Computed values

Crystal & Space group & System & Theory & Remark & Result & expt. \\
\hline
ordered ZnSe$_{0.125}$Te$_{0.875}$ & Pmm2, No. 25 & - & r2SCAN & - & strong-absorption onset (α = 10 μm⁻¹) 2.829 eV; reflectivity at 589 nm 26.78 %; index of refraction at 589 nm 3.139 & - \\
Ca2GeS3 & C2/c & - & PBEsol & - & strong-absorption onset (α = 10 μm⁻¹) 2.129 eV; reflectivity at 589 nm 36.47 %; index of refraction at 589 nm 4.019; imaginary part of the refractive index at 589 nm 0.338; index of refraction at 193 nm 1.389; imaginary part of the refractive index at 193 nm 1.786 & - \\
BiLi$_3$O$_4$ & I$\bar{4}$3m, No. 217 & - & r2SCAN & - & strong-absorption onset (α = 10 μm⁻¹) 2.353 eV; reflectivity at 589 nm 17.67 %; index of refraction at 589 nm 2.404; imaginary part of the refractive index at 589 nm 0.303; index of refraction at 193 nm 2.631; imaginary part of the refractive index at 193 nm 0.273 & - \\
AlAgBaF$_6$ & P312, No. 149 & pressure: 3 GPa & HSE06 & - & strong-absorption onset (α = 10 μm⁻¹) 8.454 eV; reflectivity at 589 nm 3.367 %; index of refraction at 589 nm 1.450; imaginary part of the refractive index at 589 nm 0.000; index of refraction at 193 nm 1.552; imaginary part of the refractive index at 193 nm 0.013 & - \\
NaNCO & Pm, No. 6 & - & r2SCAN50 & - & strong-absorption onset (α = 10 μm⁻¹) 9.540 eV; reflectivity at 589 nm 4.276 %; index of refraction at 589 nm 1.521; imaginary part of the refractive index at 589 nm 0.000; index of refraction at 193 nm 1.658; imaginary part of the refractive index at 193 nm 0.000 & - \\
NaCl-type tin(II) telluride & - & - & HSE06 & - & strong-absorption onset (α = 10 μm⁻¹) 0.855 eV; reflectivity at 589 nm 76.53 %; index of refraction at 589 nm 3.866; imaginary part of the refractive index at 589 nm 6.497; index of refraction at 193 nm 1.467; imaginary part of the refractive index at 193 nm 1.416 & refractive index 6.5 \\
As2 Cs1 Mg3 P1 Zn1 & Pmm2, orthorhombic & (010) biaxial strain, ε = -1.5% & PBEsol & - & strong-absorption onset (α = 10 μm⁻¹) 2.305 eV; reflectivity at 589 nm 33.24 %; index of refraction at 589 nm 3.688; imaginary part of the refractive index at 589 nm 0.344; index of refraction at 193 nm 0.972; imaginary part of the refractive index at 193 nm 1.965 & - \\
W$_2$Ca$_6$N$_6$O & R$\bar{3}$, No. 148 & pressure: 9 GPa & PBEsol & - & strong-absorption onset (α = 10 μm⁻¹) 1.534 eV; reflectivity at 589 nm 25.83 %; index of refraction at 589 nm 2.658; imaginary part of the refractive index at 589 nm 0.976; index of refraction at 193 nm 1.902; imaginary part of the refractive index at 193 nm 1.417 & - \\
K2HfHF5 & Amm2 & at 4 GPa & PBEsol & - & strong-absorption onset (α = 10 μm⁻¹) 5.393 eV; reflectivity at 589 nm 6.465 %; index of refraction at 589 nm 1.682; imaginary part of the refractive index at 589 nm 0.000; index of refraction at 193 nm 1.466; imaginary part of the refractive index at 193 nm 0.216 & - \\
Na$_2$TeF$_6$ & P$\bar{3}$1m, No. 162 & P$\bar{3}$1m chemical order, 67% hetero-pairs & PBEsol & - & strong-absorption onset (α = 10 μm⁻¹) 4.365 eV; reflectivity at 589 nm 6.962 %; index of refraction at 589 nm 1.717; imaginary part of the refractive index at 589 nm 0.000; index of refraction at 193 nm 1.638; imaginary part of the refractive index at 193 nm 0.015 & - \\
Cu$_2$BeGeS$_4$ & C2, No. 5 & - & PBEsol & doubtful: it relaxed to a cell whose proportions differ from the given one's by over 8% & strong-absorption onset (α = 10 μm⁻¹) 1.717 eV; reflectivity at 589 nm 31.48 %; index of refraction at 589 nm 3.006; imaginary part of the refractive index at 589 nm 1.224; index of refraction at 193 nm 2.508; imaginary part of the refractive index at 193 nm 1.679 & - \\
ilmenite-type calcium stannate & - & +2.25% shear deformation between [1$\bar{1}$00] and [11$\bar{2}$0] & HSE06 & - & strong-absorption onset (α = 10 μm⁻¹) 5.410 eV; reflectivity at 589 nm 8.826 %; index of refraction at 589 nm 1.845; imaginary part of the refractive index at 589 nm 0.000; index of refraction at 193 nm 2.200; imaginary part of the refractive index at 193 nm 0.332 & - \\